First-principles data

NaBaAgSnTe$_4$ (I$\bar{4}$) by r2SCAN -> density 5.198 g/cm³, mean distance to the nearest neighbour 2.932 Å, lattice constant a 8.022 Å, lattice constant c 8.910 Å, mean distance from Te to its 3 nearest neighbours 2.900 Å
HfZrPtS$_6$ (P3m1) by r2SCAN+D3(BJ) -> density 5.723 g/cm³, mean distance to the nearest neighbour 2.495 Å, lattice constant a 3.608 Å, lattice constant c 16.91 Å, mean distance from the S site to its 3 nearest neighbours 2.496 Å
Hf2TaWC4 (Cmmm) by r2SCAN -> density 13.93 g/cm³, mean distance to the nearest neighbour 2.247 Å, lattice constant a 6.383 Å, lattice constant b 8.991 Å, lattice constant c 3.198 Å, mean distance from the W site to its 6 nearest neighbours 2.248 Å
Hf$_2$SnPtS$_8$ (P3m1) by r2SCAN+rVV10 -> density 5.934 g/cm³, mean distance to the nearest neighbour 2.510 Å, lattice constant a 3.613 Å, lattice constant c 22.95 Å, mean distance from the Hf site to its 6 nearest neighbours 2.538 Å
BaSrAu$_2$P$_2$ (Imm2) by PBEsol -> density 7.957 g/cm³, mean distance to the nearest neighbour 2.753 Å, lattice constant a 4.323 Å, lattice constant b 17.51 Å, lattice constant c 7.510 Å, mean distance from the Ba site to its 12 nearest neighbours 3.334 Å
CaLu$_2$AlO (P4/mmm) by r2SCAN -> density 7.200 g/cm³, mean distance to the nearest neighbour 2.507 Å, lattice constant a 4.620 Å, lattice constant c 4.679 Å, mean distance from the Lu site to its 2 nearest neighbours 2.310 Å
SiGe3S8 (P1) by r2SCAN+D3(BJ) -> density 2.906 g/cm³, mean distance to the nearest neighbour 2.183 Å, lattice constant a 5.942 Å, lattice constant b 6.143 Å, lattice constant c 8.053 Å, mean distance from Si to its 4 nearest neighbours 2.135 Å
rhombohedral Br6In2LaNa (R3, No. 146) by r2SCAN -> density 3.926 g/cm³, mean distance to the nearest neighbour 3.003 Å, lattice constant a 8.036 Å, lattice constant c 19.76 Å, mean distance from the Br site to its 4 nearest neighbours 3.150 Å
AgRhSe$_2$ (R3m) by r2SCAN -> density 7.803 g/cm³, mean distance to the nearest neighbour 2.602 Å, lattice constant a 3.707 Å, lattice constant c 19.78 Å, mean distance from the Ag site to its 16 nearest neighbours 3.433 Å
ZnO (P3m1) by HSE06 -> density 5.662 g/cm³, mean distance to the nearest neighbour 1.978 Å, lattice constant a 3.235 Å, lattice constant c 26.34 Å, mean distance from the O site to its 4 nearest neighbours 1.979 Å; vs experimental value: ZnO (zincite, P63mc): density 5.6 g/cm³
Pt$_2$CoAl (P4/mmm) by r2SCAN -> density 14.29 g/cm³, mean distance to the nearest neighbour 2.662 Å, lattice constant a 3.919 Å, lattice constant c 3.603 Å, mean distance from the Co site to its 12 nearest neighbours 2.698 Å
Au5In (P-62m) by PBEsol -> density 17.33 g/cm³, mean distance to the nearest neighbour 2.913 Å, lattice constant a 5.049 Å, lattice constant c 4.773 Å, mean distance from the Au site to its 12 nearest neighbours 2.917 Å
MnSnAl (P42/mmc) by PBEsol -> density 6.300 g/cm³, mean distance to the nearest neighbour 2.587 Å, lattice constant a 4.372 Å, lattice constant c 5.532 Å, mean distance from the Sn site to its 6 nearest neighbours 2.647 Å
In$_4$PbGe$_3$Te$_4$ (Cm) by r2SCAN+rVV10 -> density 5.895 g/cm³, mean distance to the nearest neighbour 2.685 Å, lattice constant a 24.79 Å, lattice constant b 4.283 Å, lattice constant c 7.434 Å, β of the conventional cell 95.47 °
Y$_2$Pd$_4$SnSi$_3$ (Amm2) by r2SCAN -> density 7.353 g/cm³, mean distance to the nearest neighbour 2.567 Å, lattice constant a 6.111 Å, lattice constant b 5.955 Å, lattice constant c 10.01 Å, mean distance from the Pd site to its 6 nearest neighbours 2.617 Å
SC16 GaAs (Pa$\bar{3}$), uniaxial strain ∥ [001]: +1% by r2SCAN -> density 5.663 g/cm³, mean distance to the nearest neighbour 2.415 Å, shortest distance from As to its first shell of neighbours 2.415 Å, longest distance from As to its first shell of neighbours 2.522 Å, mean transverse strain -0.209 %; vs experimental value: unstrained GaAs (F-43m): density 5.3 g/cm³ (298 K)